Q: What does transition-state theory on PBE0-D3(BJ) give for the gas-phase reaction AsH3 + HF → AsH2F + H2 (remark: not checked against measurements; the barrier from the reactants' complex may be much higher)?
A: The log10(k′/s⁻¹), with k′ the pseudo-first-order rate constant at 100 Pa co-reactant and 200 °C is -19.9, the log10(k′/s⁻¹), with k′ the pseudo-first-order rate constant at 100 Pa co-reactant and 300 °C is -15.6 and the log10(k′/s⁻¹), with k′ the pseudo-first-order rate constant at 100 Pa co-reactant and 400 °C is -12.7.

Q: What does optB88-vdW//rev-vdW-DF2 give for the (CH3)3CNH/Mo(111) adsorption system (remark: the same calculation in rev-vdW-DF2 missed its lab check)?
A: The formation energy (gas-phase references: CH4, NH3, H2) is 0.95 eV.

Q: What does LAK on r²SCAN geometries give for an In atom (bonded to 5 O at 2.06 to 2.20 Å) in a-InGaZnO4 obtained at a quenching rate of 3 K ps⁻¹ (pristine, quenched model 3) (remark: such values missed their lab check, which had only other elements; a learned potential made the glass)?
A: The ¹¹⁵In nuclear quadrupole coupling constant (C_Q) is -252 MHz.

Q: What does HSE06 on r²SCAN geometries give for an O atom (bonded to 2 In and 2 Zn at 2.00 to 2.26 Å) in a-InGaZnO (In:Ga:Zn = 1:1:2) (pristine, quenched model 4) (remark: such values missed their lab check; a learned potential made the glass)?
A: The oxygen-17 quadrupolar coupling C_Q is 4.40 MHz.

Task: estimate the ωB97M-V/SMD//B3LYP-D4 result for the first intermediate in the aqueous cleavage of the Si-O bond of Si(OH)3-OAl(OH)3⁻ (a cluster model of a silicate of Al) by HF with H3O⁺ (3 further explicit waters, etchant at 1 mol/L, its parts already together, associative path; at this point: adduct).
Answer: WBI(Si–O_leaving) 0.72, intrinsic atomic orbital (IAO) charge on the Si center 1.90 e, leaving O atom charge (IAO) -1.07 e and new-bond Si–F Wiberg index 0.41

Q: What does PBEsol (partly with r²SCAN force constants) + T-matrix and Boltzmann transport give for P on O's site in monoclinic HfO2 (P21/c) (threefold O site, charge +5, P relaxed off the site, like an interstitial beside a vacancy, no free-carrier scattering, 1e20 defects/cm³, averaged over directions) (remark: the same calculation in r2SCAN missed its lab check on dopants that give free carriers; the defect's scattering is probably a little low; the host's anharmonic force constants fit less well than usual)?
A: The lattice thermal conductivity (LTC) at T = 200 K is 11.9 W m⁻¹ K⁻¹, the lattice thermal conductivity (LTC) at T = 400 K is 6.98 W m⁻¹ K⁻¹ and the lattice thermal conductivity (LTC) at T = 600 K is 5.15 W m⁻¹ K⁻¹.

Task: estimate the r²SCAN-D4/SMD//B3LYP-D4 result for the aqueous oxidation of the Ge-Ge bond of GeH(OH)2-GeH3 (a cluster model of germanium) by HO2⁻ (3 further explicit waters, etchant at 1 mol/L, multistep oxidation) (remark: this method missed its lab check).
Answer: relative Gibbs energy of the pre-reactive complex (25 °C, separated reactants as zero) 1.4 kJ/mol, Gibbs energy of activation Δ‡G for TS1 measured from the isolated reactants (formation of the Ge-O bond, 25 °C) 24.6 kJ/mol, free energy of the adduct intermediate relative to the isolated reactants at 25 °C 12.4 kJ/mol, ΔG(TS2) vs. separated reactants (Ge–O formation, Ge–Ge and O–O scission, H transfer, 25 °C) 34.6 kJ/mol and free energy of the product complex with respect to the isolated reactants at 25 °C -368.5 kJ/mol

Task: estimate the LAK on r²SCAN geometries result for SiGe (F-43m) at a substitutional C doping level of 3.7×10²⁰ cm⁻³ (Ge-site dopant fraction x = 1.56%) (ordered alloy, periodic dopants in charge state q = 0, undoped lattice parameters from r2SCAN, w/o SOC) (remark: not checked against measurements).
Answer: conduction band energy at the L point with respect to the CBM in the pristine host 0.451 eV and L-valley energy relative to the conduction band edge (doped minus undoped) -0.010 eV

Q: What does LAK on r²SCAN geometries give for an In atom (bonded to 6 O; 3.61 Å from the defect) at interstitial H (charge -1; as H on metal; nearest metals Zn at 1.7 Å, In at 1.9 Å, Zn at 2.3 Å, In at 2.7 Å and In at 3.3 Å) in a-InGaZnO (In:Ga:Zn = 3:1:1) (remark: such values missed their lab check, which had only other elements; a learned potential made the glass; usually not the lowest form at this charge; includes a lasting rearrangement of the glass)?
A: The ¹¹⁵In nuclear quadrupole coupling constant (C_Q) is 112 MHz.

Q: What does transition-state theory on r²SCAN+rVV10 give for the reaction O-MoCl4* + AlHMe2 → O-MoHCl3* + AlMe2Cl (ligand swap with a co-reactant; following O-H* + MoCl5 → O-MoCl4* + HCl; the grafted Mo is bonded to one O of the surface) on α-cristobalite SiO2(101) with 4.9 single silanols per nm² (1.63 nm² cell) (remark: not checked against measurements; a lower path may exist; the products lie above the transition state)?
A: The log10(k/s⁻¹) from the adsorbed state at 100 °C is 11.1, the log10(k/s⁻¹) from the adsorbed state at 200 °C is 11.4, the log10(k/s⁻¹) from the adsorbed state at 300 °C is 11.6 and the log10(k/s⁻¹) from the adsorbed state at 400 °C is 11.7.

Q: What does ωB97M(2)//PBE0-D3(BJ) give for the gas-phase reaction AlH2(CH3O) → AlH3 + HCHO (remark: the same calculation in ωB97M-V missed its lab check on main-group barriers; the saddle lies below the separated products)?
A: The ΔH‡(298 K), single step is 184.6 kJ/mol.

Q: What does ωB97M-V//ωB97X-D3(BJ) give for the gas-phase electron-impact dissociative ionization e + MoO(OH) → MoO⁺ + OH + 2e (remark: not checked against measurements; a ground state's spin is unsure)?
A: The thermodynamic threshold (T = 0 K) is 12.49 eV.

Q: What does RPBE ΔSCF on r²SCAN+rVV10 geometries give for a C atom (bonded to 3 F and C; one of 2 alike) of intact adsorbed hexafluoroacetylacetone (enol) on Ir(111)-(2×2) with 0.25 ML of O in fcc sites (adsorption density 0.98 nm⁻²) (remark: its lab check passed, but had no case like this; a bond of the surface opens)?
A: The Fermi-referenced C 1s XPS binding energy calibrated to a single measured peak is 291.28 eV.

Task: estimate the r²SCAN+rVV10 result for 1,2,4-triazole adsorbed on Si0.5Ge0.5(100)-(2×1), with one H on each dimer atom (intact molecule, surface coverage 0.82 nm^-2) (remark: not checked against measurements; one random arrangement of the alloy).
Answer: E_ads (negative for stable adsorption) -0.30 eV

Q: What does transition-state theory on r²SCAN+rVV10 give for RuO4 adsorbed on Si(100)-(2×1):H with one H per dimer atom (surface cell area 1.18 nm², p = 10 Pa) (remark: not checked against measurements; a lower, reacted state exists; an electron probably moves on adsorption)?
A: The lg θeq for molecular adsorption at 250 °C, with no reactions considered is -8.5.

Task: estimate the r²SCAN + Boltzmann transport result for hcp Ru(0001) with one adsorbed Ru atom per cell (lateral cell area of 101 Å²) (remark: this method missed its lab check).
Answer: diffuse scattering fraction 1 - p (0 for specular scattering) 0.510, Δρ·d per surface, thick-film limit 3.65 μΩ cm nm, diffuse scattering cross section per defect 48.1 Å² and Δ(ρd) at 1 defect/nm², relative to the clean surface 3.44 μΩ cm nm

Q: What does r²SCAN+rVV10 give for trichloro(propyl)silane adsorbed on clean Cu(111) surface (0.88 nm² periodic slab model)?
A: The Δμz of the cell on adsorption, with z along the outward normal and positive meaning positive end outward is 0.22 e Å, the ΔΦ is -0.44 eV, the zero-point energy (ZPE) contribution to the adsorption energy is -0.02 eV and the adsorption entropy from harmonic vibrational frequencies at 250 °C and 1 bar is -174 J/(mol K).

Q: What does HSE06 ΔSCF on r²SCAN+rVV10 geometries give for a surface O atom (bonded to H and 2 Al; donating an H bond to O; 2.5 Å below the adsorbate-free surface's top heavy atom) beside intact adsorbed TiF4 on amorphous Al2O3 with a surface OH density of 7.2 nm⁻² (adsorption density 0.90 nm⁻²) (remark: its lab check passed, but had no case like this; one small patch, and a learned potential made the glass; the surface is metastable, as it has a lower form; partly dissociated, with a bond stretched by over 18%; a bond of the surface opens)?
A: The O 1s binding energy (referenced to the vacuum level of the adsorbate-free surface, calibrated to one measured line) is 538.12 eV and the O 1s binding energy shift relative to the substrate peak is 2.13 eV.

Q: What does RPBE//r²SCAN+rVV10 give for the reaction Sc(acac)3* → Sc vacancy + Sc(acac)3(g) at a top Sc atom (originally bonded to 6 F) on sixfold-coordinated site on ScF3(100) (in-plane supercell area: 1.62 nm2) (remark: not checked against measurements; a state may be metastable; crowded by its periodic images; includes a rearrangement of the surface; the vacancy's form may be peculiar to r2SCAN+rVV10)?
A: The energy required for desorption of the etch product is 0.09 eV.

Q: What does dielectric-dependent range-separated hybrid r²SCAN give for an Co atom at an interstitial site inside a suspended 2H-MoTe2 monolayer (remark: a charge is only barely stable)?
A: The charge state with the lowest formation energy at midgap EF is 0.00 e, the maximum stable charge state is 1 e and the lowest thermodynamically stable charge state is -1 e.

Task: estimate the ωB97X-D3(BJ) result for gaseous TiCl3(OEt)⁻ (doublet, anion of: trichloro(ethoxo)titanium).
Answer: highest chlorine atomic spin population (Hirshfeld) 0.04 and Hirshfeld ρ_spin(OEt) 0.01

Q: What does ωB97M-V//ωB97X-D3(BJ) give for the gas-phase dissociation TaFCl⁺ → TaCl⁺ + F (remark: not checked against measurements)?
A: The dissociation energy at 0 K is 6.21 eV.

Q: What does HSE06 on r²SCAN+rVV10 geometries give for a rocksalt (RS) Al0.75Sc0.25N supercell with substitutional doping of 8.33 Zn per 100 cations and 8.33 O per 100 anions (cell and ions relaxed to zero stress, single Al32Sc12Zn4N44O4 SQS cell) (remark: this method missed its lab check)?
A: The theoretical band gap (counting any defect levels) is 3.19 eV.

Q: What does HSE06 hybrid DFT give for near-interfacial V_O in an amorphous Y2O3/SiO2 bilayer, both layers amorphous (0.7 Å into the amorphous Y2O3 from interface 1, total charge +1, reaction: H in the O vacancy → the vacancy + H on a nearby anion) (remark: one path at one site in one model; the products have a lower arrangement; not checked against measurements)?
A: The reverse reaction barrier is 0.80 eV and the energy of the final state relative to the initial state is 1.93 eV.